Task: estimate the PBE0-D3(BJ)//ωB97X-D3(BJ) result for the process e⁻ + RuO(OH)₂ → RuO(OH) + OH⁻ (dissociative attachment, gas phase) (remark: not checked against measurements; a ground state's spin is unsure).
Answer: thermochemical onset at 0 K 1.92 eV

Q: What does CCSD(T)//ωB97X-D3(BJ) give for Cl atom loss on electron ionization of gaseous MoH₂Cl₄ leaving a rearranged MoH₂Cl₃⁺ cation and 2 free electrons (remark: not checked against measurements; some of this molecule's thresholds have a large triples correction; the neutral has a lower form)?
A: The thermochemical onset at 0 K is 10.41 eV.

Q: What does PBE0-D3(BJ)//ωB97X-D3(BJ) give for dissociative electron attachment to gas-phase GeH(OH)₃ producing GeH(OH)₂⁻ and OH (remark: not checked against measurements)?
A: The thermochemical onset at 0 K is 2.52 eV.

Task: estimate the B2GP-PLYP-D3(BJ)//ωB97X-D3(BJ) result for the gas-phase dissociative electron attachment e⁻ + Bi(OMe) → Bi + OCH3⁻ (remark: not checked against measurements).
Answer: thermochemical onset at 0 K 0.74 eV

Q: What does r2SCAN-D4//ωB97X-D3(BJ) give for dissociative electron attachment to gas-phase Rh(PF₃)₃ producing Rh(PF₃)₂⁻ and PF₃ (remark: not checked against measurements)?
A: The thermochemical onset at 0 K is -1.01 eV.

Task: estimate the B2GP-PLYP-D3(BJ)//ωB97X-D3(BJ) result for the gas-phase dissociative ionization e⁻ + HfCp(NH2)2 → HfCp(NH2)⁺ + NH2 + 2 e⁻ (remark: not checked against measurements).
Answer: thermochemical onset at 0 K 10.36 eV

Task: estimate the B2GP-PLYP-D3(BJ)//ωB97X-D3(BJ) result for the gas-phase ion-pair formation e⁻ + NbO(OMe)2 → NbO(OMe)⁺ + OCH3⁻ + e⁻ (remark: not checked against measurements).
Answer: thermochemical onset at 0 K 10.31 eV

Task: estimate the PBE0-D3(BJ)//ωB97X-D3(BJ) result for the gas-phase dissociative ionization e⁻ + Zr(OEt)4 → Zr(OEt)3 + OEt⁺ (rearranged) + 2 e⁻ (remark: not checked against measurements).
Answer: thermochemical onset at 0 K 11.04 eV

Task: estimate the r2SCAN-D4//ωB97X-D3(BJ) result for the gas-phase dissociative ionization e⁻ + TeCl(OEt) → Te(OEt) + Cl⁺ + 2 e⁻ (remark: not checked against measurements).
Answer: thermochemical onset at 0 K 15.80 eV

Q: What does CCSD(T)//ωB97X-D3(BJ) give for the gas-phase electron-impact dissociative ionization YCl₃(AsH₃) + e⁻ → Cl⁺ + YCl₂(AsH₃) + 2e⁻ (remark: not checked against measurements)?
A: The thermochemical onset at 0 K is 18.61 eV.

Task: estimate the ωB97M-V//ωB97X-D3(BJ) result for the gas-phase dissociative electron attachment e⁻ + Ru(NMe2)3 → Ru(NMe2)2 + NMe2⁻ (remark: not checked against measurements).
Answer: thermochemical onset at 0 K 2.49 eV

Q: What does r2SCAN-D4//ωB97X-D3(BJ) give for the gas-phase dissociative ionization e⁻ + triazole → C2H2N3⁺ (SMILES C1=NC=N[N]1) + H + 2 e⁻ (parent molecule: 1,2,4-triazole) (remark: a ground state's spin is unsure)?
A: The thermochemical onset at 0 K is 14.58 eV.

Task: estimate the B2GP-PLYP-D3(BJ)//ωB97X-D3(BJ) result for the gas-phase dissociative ionization e⁻ + Ge(OH)(OiPr) → Ge(OiPr)⁺ + OH + 2 e⁻ (remark: not checked against measurements).
Answer: thermochemical onset at 0 K 10.71 eV

Task: estimate the ωB97M-V//ωB97X-D3(BJ) result for the ZrI⁻ + I dissociation channel of electron attachment to an isolated ZrI₂ molecule (remark: not checked against measurements).
Answer: thermochemical onset at 0 K 2.54 eV

Q: What does B2GP-PLYP-D3(BJ)//ωB97X-D3(BJ) give for the gas-phase DI process e⁻ + NbF₅(PH₃) → 2e⁻ + NbF₅⁺ + PH₃ (remark: not checked against measurements)?
A: The thermochemical onset at 0 K is 13.81 eV.

Task: estimate the ωB97M-V//ωB97X-D3(BJ) result for the gas-phase dissociative ionization e⁻ + BH2Me → BH2⁺ + CH3 + 2 e⁻ (remark: not checked against measurements).
Answer: thermochemical onset at 0 K 12.73 eV